Calculated properties

crystal, symmetry, method, remark, result
YNiCuIn, "F-43m, No. 216", r²SCAN, -, elastic constant C11 153 GPa; elastic constant C12 77.3 GPa; elastic constant C44 27.1 GPa
Y2AgZn2, "C2/m, No. 12", r²SCAN, -, elastic constant C11 94.5 GPa; elastic constant C12 59.4 GPa; elastic constant C13 52.3 GPa; elastic constant C22 116 GPa; elastic constant C23 49.8 GPa; elastic constant C33 105 GPa
SrMgRhZn2, "P4/mmm, No. 123", r²SCAN, "metallic, and in good metals electrons carry most of the heat", "Pugh's ratio B/G 3.50; longitudinal sound velocity 4.14 km s⁻¹; transverse elastic wave velocity vt 1.88 km s⁻¹; mean sound velocity vm 2.12 km s⁻¹; Debye characteristic temperature 222 K; κph,min 0.54 W/(m·K)"
Sc3SnN, "Pm-3m, No. 221", r²SCAN, -, elastic constant C11 225 GPa; elastic constant C12 61.6 GPa; elastic constant C44 84.1 GPa
niobium(V) oxide, "P-1, No. 2", r²SCAN, -, mean Bader basin volume V_Bader of Nb 9.4 Å³; mean Bader basin volume V_Bader of O 15.0 Å³
InZrTe, "I4/mmm, No. 139", r²SCAN, -, B0 85 GPa
NbCuGa, P21/m, r²SCAN, -, (ρλ)_max (worst transport axis) 21.6 ×10⁻¹⁶ Ω m²
Rb2PaPu2S6, "C2/m, No. 12", r2SCAN+rVV10, -, energy above hull (E_hull) 26 meV/atom; cohesive energy (E_coh) 5.06 eV atom⁻¹; volumetric mass density 5.32 g/cc; formation enthalpy with spin-orbit coupling -1.935 eV atom⁻¹
Bi2CmTiNbO9, P21, r²SCAN, -, Bi 6s orbital occupancy per atom 1.8; VBM-referenced center of mass of the occupied Bi 6s partial DOS -8.40 eV; Bi 6p orbital occupancy per atom 1.3; VBM-referenced center of mass of the occupied Bi 6p partial DOS -3.81 eV; per-atom curium 6d orbital population (occupied states) 1.1; centre of the filled Cm 6d band with respect to the valence band maximum -3.41 eV
TlPbF3, "R3c, No. 161", r2SCAN with spin–orbit coupling, -, SOC-corrected r2SCAN band gap 3.73 eV
BaGe3, P63/mmc, r²SCAN, -, barium 5d density of states at the Fermi energy per eV per barium atom 0.26; germanium 4s density of states at the Fermi energy per eV per germanium atom 0.048; germanium 4p density of states at the Fermi energy per eV per germanium atom 0.30
Ti2AgAl, "P4/mmm, No. 123", r²SCAN, -, real part of the dielectric constant at a wavelength of 633 nm 0.16; imaginary part of the dielectric function at 633 nm 16
Ca2Ni2In, "Cmmm, No. 65", r²SCAN, -, unscreened Drude plasma energy 4.52 eV; smallest principal value of unscreened ħω_p 4.45 eV; ħω of the lowest plasmon 10.88 eV; plasmonic figure of merit −ε′/ε″ at 633 nm 0.41; solar absorptivity of the opaque material 38 %; luminous transmittance of a 10 nm thick film 30 %
Nb4AuC2Se, "P-6m2, No. 187", r²SCAN, -, dNN(Nb–C) 2.18 Å; dNN(Nb–Se) 2.70 Å; dNN(Nb–Au) 2.90 Å
K2Ti(BO3)2, "R-3m, No. 166", r²SCAN, -, r2SCAN band gap without spin-orbit coupling 2.32 eV
MnNiPtGa, "F-43m, No. 216", r²SCAN, -, net magnetization 1.18 Bohr magnetons per atom